Relaxed structures from a DFT study of In on P's site in InP (F-43m)

They can include metastable forms, forms that only their symmetry keeps from distorting, and reference structures, such as a clean host or a free molecule. Many lattices were held, and may come from another functional. Learned potentials proposed many of the starting structures, and made any amorphous part.

A supercell with the defect (109 In and 107 P atoms, charge +1, net moment 3 μB), relaxed in HSE06:
216
Lattice="0 0 17.7201 0 17.7203 0 -17.7203 0 0" pbc="T T T"
In -5.914 0.004 0.005
In -8.855 2.956 0.004
In -2.992 2.992 0.01
In -11.811 5.912 0.004
In -5.915 5.915 0.005
In -0.005 5.914 0.005
In -14.763 8.853 0.004
In -8.853 8.853 0.005
In -2.955 8.855 0.004
In -11.775 11.775 0.012
In -5.912 11.811 0.004
In -8.853 14.763 0.005
In -0.163 0.163 0.165
In -14.6 14.6 0.167
P -16.23 1.521 1.52
P -10.331 1.478 1.479
P -4.437 1.479 1.479
P -13.287 4.434 1.478
P -7.386 4.433 1.478
P -1.479 4.437 1.479
P -16.245 7.385 1.478
P -10.333 7.384 1.479
P -4.433 7.386 1.478
P -13.286 10.329 1.479
P -7.384 10.333 1.479
P -1.478 10.332 1.479
P -16.261 13.244 1.52
P -10.329 13.286 1.479
P -4.434 13.287 1.478
P -7.385 16.245 1.478
P -1.52 16.23 1.52
P -13.244 16.261 1.52
In -8.855 0.003 2.956
In -2.992 0.011 2.992
In -11.811 2.955 2.955
In -5.913 2.96 2.959
In -0.011 2.992 2.992
In -14.764 5.913 2.956
In -8.86 5.907 2.957
In -2.96 5.913 2.959
In -11.808 8.855 2.959
In -5.907 8.86 2.957
In -0.003 8.855 2.956
In -14.756 11.774 2.993
In -8.855 11.808 2.959
In -2.955 11.811 2.955
In -17.718 14.77 2.977
In -11.774 14.756 2.993
In -5.913 14.764 2.956
In -14.77 17.717 2.977
P -13.287 1.477 4.434
P -7.386 1.478 4.433
P -1.479 1.479 4.437
P -16.237 4.449 4.449
P -10.335 4.43 4.43
P -4.432 4.433 4.432
P -13.287 7.385 4.433
P -7.385 7.385 4.431
P -1.478 7.386 4.433
P -16.253 10.317 4.449
P -10.333 10.333 4.432
P -4.43 10.335 4.43
P -13.286 13.286 4.437
P -7.385 13.287 4.433
P -1.477 13.287 4.434
P -16.245 16.245 4.444
P -4.449 16.237 4.449
P -10.317 16.253 4.449
In -11.811 0.003 5.912
In -5.915 0.006 5.915
In -0.005 0.005 5.914
In -14.764 2.955 5.912
In -8.86 2.957 5.907
In -2.96 2.96 5.913
In -11.808 5.908 5.908
In -5.91 5.91 5.909
In -0.006 5.915 5.915
In -14.762 8.852 5.914
In -8.858 8.858 5.909
In -2.957 8.86 5.907
In -11.806 11.806 5.913
In -5.908 11.808 5.907
In -0.003 11.811 5.912
In -14.762 14.762 5.915
In -8.852 14.762 5.914
In -2.955 14.764 5.913
P -16.245 1.478 7.385
P -10.333 1.479 7.384
P -4.433 1.478 7.386
P -13.287 4.433 7.385
P -7.385 4.431 7.385
P -1.478 4.433 7.386
P -16.244 7.385 7.384
P -10.334 7.385 7.385
P -4.431 7.385 7.385
P -13.287 10.333 7.386
P -7.385 10.334 7.385
P -1.478 10.333 7.384
P -16.245 13.287 7.385
P -10.333 13.287 7.386
P -4.433 13.287 7.385
P -13.287 16.245 7.385
P -7.385 16.244 7.384
P -1.478 16.245 7.385
In -14.763 0.004 8.853
In -8.852 0.006 8.852
In -2.956 0.004 8.855
In -11.808 2.959 8.855
In -5.907 2.957 8.86
In -0.004 2.956 8.855
In -14.762 5.915 8.852
In -8.858 5.909 8.858
In -2.957 5.907 8.86
In -11.809 8.86 8.859
In -5.909 8.858 8.858
In -0.005 8.852 8.852
In -14.764 11.812 8.855
In -8.86 11.809 8.859
In -2.959 11.808 8.855
In -11.812 14.764 8.855
In -5.915 14.762 8.852
In -0.004 14.763 8.853
P -13.286 1.479 10.328
P -7.384 1.479 10.333
P -1.478 1.478 10.332
P -16.253 4.449 10.317
P -10.333 4.432 10.333
P -4.43 4.43 10.334
P -13.287 7.386 10.332
P -7.385 7.385 10.334
P -1.479 7.384 10.333
P -16.236 10.318 10.318
P -10.335 10.335 10.335
P -4.432 10.333 10.333
P -13.287 13.287 10.331
P -7.386 13.287 10.332
P -1.479 13.286 10.328
P -16.245 16.245 10.323
P -10.318 16.236 10.318
P -4.449 16.253 10.317
In -11.775 0.013 11.774
In -5.911 0.003 11.811
In -14.756 2.993 11.773
In -8.855 2.96 11.808
In -2.955 2.955 11.811
In -11.806 5.913 11.806
In -5.908 5.908 11.808
In -0.003 5.911 11.811
In -14.764 8.855 11.812
In -8.86 8.86 11.809
In -2.96 8.855 11.808
In -11.811 11.811 11.811
In -5.913 11.806 11.806
In -0.013 11.775 11.774
In -14.769 14.769 11.79
In -8.855 14.764 11.812
In -2.993 14.756 11.773
In -17.717 17.717 11.792
P -16.259 1.519 13.245
P -16.23 13.244 13.243
P -13.244 16.23 13.243
P -1.519 16.259 13.245
P -10.328 1.479 13.286
P -4.433 1.477 13.287
P -13.286 4.438 13.286
P -7.385 4.433 13.287
P -1.477 4.433 13.287
P -16.246 7.385 13.287
P -10.333 7.386 13.287
P -4.433 7.385 13.287
P -13.287 10.331 13.287
P -7.386 10.333 13.287
P -1.479 10.328 13.286
P -10.331 13.287 13.287
P -4.438 13.286 13.286
P -7.385 16.246 13.287
In -14.602 0.163 14.604
In -0.163 14.602 14.604
In -8.853 0.004 14.763
In -17.717 2.975 14.769
In -11.773 2.993 14.755
In -5.912 2.956 14.764
In -14.763 5.915 14.762
In -8.852 5.915 14.761
In -2.956 5.912 14.764
In -11.811 8.855 14.764
In -5.915 8.852 14.761
In -0.004 8.853 14.763
In -14.77 11.791 14.768
In -8.855 11.811 14.764
In -2.993 11.773 14.755
In -11.791 14.77 14.768
In -5.916 14.762 14.762
In -2.975 17.717 14.769
P -7.385 1.478 16.245
P -1.519 1.519 16.231
P -16.245 4.443 16.245
P -4.449 4.449 16.237
P -13.287 7.385 16.245
P -7.385 7.385 16.245
P -1.478 7.385 16.245
P -16.245 10.323 16.244
P -10.318 10.318 16.237
P -13.244 13.244 16.23
P -7.385 13.287 16.245
In -16.245 16.245 16.241
P -10.323 16.245 16.245
P -4.443 16.245 16.245
P -13.244 1.521 16.26
P -10.317 4.449 16.253
P -4.449 10.317 16.254
P -1.521 13.244 16.26
In -14.769 2.978 17.717
In -17.718 11.79 17.717
In -2.978 14.77 17.717
In -11.79 17.718 17.717

A supercell with the defect (109 In and 107 P atoms, charge +1, net moment 1 μB), relaxed in HSE06:
216
Lattice="0 0 17.7201 0 17.7203 0 -17.7203 0 0" pbc="T T T"
In -5.912 0.005 0.004
In -0.164 0.222 0.044
In -14.796 2.987 0.021
In -8.851 2.954 0.008
In -3.025 3.024 0.02
In -11.813 5.916 0.007
In -5.921 5.928 0.008
In -0.011 5.923 0.01
In -8.84 8.844 0.01
In -14.76 8.861 0.007
In -2.948 8.868 0.003
In -11.743 11.743 0.028
In -17.688 11.822 0.005
In -5.903 11.815 0.003
In -8.847 14.753 0.015
In -11.779 17.678 0.037
In -14.565 14.677 0.086
P -16.244 1.505 1.511
P -10.328 1.481 1.481
P -4.438 1.479 1.48
P -13.286 4.434 1.48
P -7.383 4.434 1.479
P -1.481 4.441 1.481
P -16.243 7.388 1.478
P -10.327 7.379 1.482
P -4.426 7.393 1.475
P -13.275 10.316 1.491
P -7.372 10.331 1.478
P -1.464 10.349 1.467
P -16.2 13.26 1.503
P -10.312 13.273 1.492
P -4.419 13.297 1.468
P -7.381 16.246 1.479
P -1.467 16.252 1.47
P -13.198 16.227 1.568
In -2.944 11.817 2.948
In -17.687 14.763 2.942
In -8.854 0 2.959
In -2.963 0.006 2.963
In -11.812 2.951 2.959
In -5.913 2.957 2.963
In -0.01 2.986 2.986
In -14.765 5.916 2.957
In -8.858 5.903 2.962
In -2.957 5.921 2.96
In -11.803 8.846 2.968
In -17.718 8.868 2.952
In -5.9 8.86 2.96
In -14.75 11.777 2.989
In -8.841 11.8 2.966
In -11.745 14.74 3.02
In -5.902 14.764 2.952
In -14.757 17.701 2.958
P -13.293 1.474 4.43
P -7.387 1.479 4.435
P -1.478 1.478 4.434
P -16.239 4.448 4.445
P -10.336 4.427 4.434
P -4.432 4.437 4.429
P -13.285 7.378 4.44
P -7.382 7.385 4.431
P -1.474 7.394 4.428
P -10.327 10.329 4.437
P -4.421 10.339 4.426
P -13.275 13.274 4.449
P -7.373 13.288 4.435
P -1.464 13.3 4.416
P -16.24 16.244 4.435
P -4.433 16.244 4.433
P -16.244 10.316 4.451
P -10.298 16.251 4.468
In -11.812 0 5.907
In -5.909 0.003 5.907
In 0 0 5.904
In -14.764 2.954 5.907
In -8.863 2.953 5.912
In -2.961 2.96 5.906
In -11.809 5.901 5.915
In -5.91 5.91 5.91
In -0.005 5.92 5.91
In -14.761 8.849 5.918
In -8.856 8.855 5.912
In -2.954 8.863 5.905
In -11.802 11.799 5.921
In -5.9 11.807 5.907
In 0.002 11.816 5.9
In -14.759 14.76 5.907
In -8.841 14.758 5.923
In -2.948 14.765 5.899
P -16.247 1.478 7.38
P -10.342 1.477 7.388
P -4.437 1.482 7.381
P -13.291 4.425 7.39
P -7.389 4.432 7.385
P -1.482 4.439 7.378
P -16.245 7.381 7.388
P -10.335 7.381 7.389
P -4.432 7.389 7.382
P -13.285 10.326 7.393
P -7.382 10.335 7.385
P -1.475 10.339 7.376
P -16.243 13.288 7.382
P -10.327 13.284 7.391
P -4.426 13.291 7.378
P -13.288 16.244 7.384
P -1.478 16.247 7.379
P -7.385 16.251 7.387
In -14.767 0.001 8.846
In -2.961 0.004 8.845
In -0.008 2.959 8.842
In -0.005 8.859 8.847
In -2.958 11.807 8.849
In -5.92 14.759 8.841
In -0.011 14.759 8.844
In -8.864 0.004 8.855
In -11.815 2.952 8.863
In -5.914 2.956 8.859
In -14.763 5.912 8.855
In -8.863 5.905 8.862
In -2.96 5.911 8.856
In -11.81 8.853 8.866
In -5.91 8.858 8.858
In -14.765 11.81 8.853
In -8.858 11.806 8.864
In -11.814 14.76 8.851
P -13.299 1.468 10.342
P -7.398 1.481 10.332
P -1.489 1.492 10.316
P -16.264 4.447 10.319
P -10.342 4.428 10.337
P -4.439 4.437 10.329
P -13.291 7.38 10.339
P -7.39 7.385 10.333
P -1.483 7.393 10.326
P -16.238 10.322 10.32
P -10.336 10.332 10.338
P -4.432 10.336 10.329
P -13.286 13.286 10.332
P -7.382 13.286 10.331
P -1.481 13.284 10.325
P -16.25 16.243 10.316
P -10.331 16.231 10.331
P -4.467 16.259 10.298
In -3.023 14.747 11.743
In -5.923 0.005 11.802
In -14.768 2.995 11.771
In -8.869 2.955 11.812
In -2.966 2.962 11.805
In -11.814 5.905 11.813
In -5.916 5.91 11.809
In -0.008 5.927 11.805
In -14.764 8.859 11.812
In -8.863 8.855 11.812
In -2.961 8.861 11.807
In -11.812 11.806 11.815
In -5.913 11.803 11.808
In -0.012 11.781 11.781
In -14.796 14.747 11.779
In -8.851 14.759 11.813
In -11.792 17.717 11.792
In -0.028 17.707 11.758
P -16.31 1.516 13.248
P -1.585 16.281 13.186
P -10.343 1.467 13.299
P -4.456 1.491 13.273
P -13.299 4.424 13.298
P -7.398 4.433 13.284
P -1.489 4.452 13.272
P -16.247 7.39 13.287
P -10.341 7.381 13.289
P -4.438 7.39 13.282
P -13.292 10.334 13.291
P -7.387 10.331 13.286
P -1.478 10.332 13.288
P -16.244 13.253 13.259
P -10.328 13.285 13.285
P -4.438 13.285 13.286
P -13.281 16.189 13.289
P -7.385 16.245 13.287
In -14.523 0.287 14.483
In -0.166 14.715 14.546
In -2.998 0.013 14.753
In -11.79 2.975 14.77
In -5.923 2.964 14.763
In -0.03 3.008 14.779
In -14.768 5.924 14.766
In -8.863 5.911 14.763
In -2.962 5.924 14.763
In -11.811 8.86 14.766
In -5.909 8.861 14.763
In 0 8.863 14.768
In -14.757 11.807 14.785
In -8.853 11.807 14.768
In -2.963 11.802 14.761
In -11.78 14.729 14.809
In -5.913 14.764 14.763
In -8.851 17.718 14.769
P -7.386 1.479 16.245
P -1.589 1.581 16.207
P -16.251 4.451 16.246
P -4.468 4.47 16.231
P -13.287 7.387 16.247
P -7.385 7.383 16.239
P -1.478 7.391 16.243
P -16.24 10.33 16.246
P -10.297 10.298 16.237
P -4.433 10.333 16.247
P -7.381 13.286 16.245
P -1.468 13.294 16.24
P -4.44 16.249 16.241
P -13.279 1.479 16.301
P -10.33 4.436 16.259
P -13.195 13.193 16.262
P -10.317 16.237 16.251
In -16.319 16.099 16.39
In -2.954 14.78 17.708
